Simulation summary

| formula | case | method | remark | ⁵¹V nuclear quadrupole coupling constant (NQCC) [MHz] | η_Q |
|---|---|---|---|---|---|
| 4H-carborundum | substitutional F on the C site complexed with substitutional vanadium on the Si site, 4H polytype, charge +3, spin 1/2, on the quasi-cubic site of C and the quasi-cubic site of Si, about C1 symmetry, nucleus: V with 4 C at 1.89 to 2.18 Å and 3 Si at 2.56 to 2.62 Å, part of the defect and with the most spin | HSE06 | not checked against measurements | -10.0 | 0.74 |